First-principles data

Calculations on 2-atom copper cluster on the (110) surface of silicon, each top Si atom capped by one H (most stable configuration found, no reaction with the surface) with rev-vdW-DF2 (remark: the same calculation in r2SCAN+rVV10 missed its lab check; rests on an intact structure that is metastable against reacting with the surface) yield a binding energy per atom against isolated adatoms (positive if bound) of 0.43 eV, an energy to detach one atom as an isolated adatom of 0.85 eV, an energy per atom relative to the bulk metal of 1.83 eV and a binding energy per atom against free atoms (positive if bound) of 1.77 eV.